| Crystal | Space group | System | Method | Remark | Result |
|---|---|---|---|---|---|
| Rb4RuS4 | P-43m | - | DFT (PBEsol) | doubtful: the gap is so narrow that the bands may be inverted | harmonic average of the effective mass of holes over crystal directions 1.818 m₀ |
| Hf2TiSiO8 | I-4m2, #119 | +2% biaxial (001) strain at constant perpendicular cell length | DFT-LDA | - | harmonic average of the effective mass of holes over crystal directions 3.402 m₀; E_strain 12.91 meV atom⁻¹; ⟨σ∥⟩ (tension positive) 9.178 GPa |
| SiO2 | P6222 | - | DFT (PBE) | doubtful | harmonic average of the effective mass of holes over crystal directions 3.026 m₀ |
| ordered Hf0.5Zr0.5O2 | C2/m, #12 | (010)-plane biaxial strain: -1% | DFT (PBE) | - | harmonic average of the effective mass of holes over crystal directions 0.711 m₀; E_strain 2.919 meV atom⁻¹; ⟨σ∥⟩ (tension positive) -4.148 GPa |
| CdZnSeTe | Pmm2, #25 | - | DFT (PBE) | - | harmonic average of the effective mass of holes over crystal directions 0.138 m₀ |
| NaLaW2Se8 | I-4, #82 | - | DFT (PBE) | - | harmonic average of the effective mass of holes over crystal directions 0.978 m₀ |
| RbLaAu4O8 | I-4, #82 | - | WC | doubtful | harmonic average of the effective mass of holes over crystal directions 3.201 m₀ |
| scandium oxide | R-3c, #167 | pressure: 6 GPa | r2SCAN meta-GGA | - | harmonic average of the effective mass of holes over crystal directions 1.337 m₀ |
| LuNbO4 | P21 | - | SCAN | doubtful | harmonic average of the effective mass of holes over crystal directions 2.326 m₀ |
| SnWO5 | Pm, #6 | (001)-plane biaxial strain: -0.5% | DFT (PBE) | doubtful | harmonic average of the effective mass of holes over crystal directions 2.171 m₀ |
| VNbO4 | P21, #4 | - | r2SCAN meta-GGA | - | harmonic average of the effective mass of holes over crystal directions 1.995 m₀; maximum spin magnetic moment on a single atom 1.437 μ_B |
| ordered Ge0.1Si0.9 | R3m, #160 | - | DFT (PBEsol) | - | harmonic average of the effective mass of holes over crystal directions 0.200 m₀ |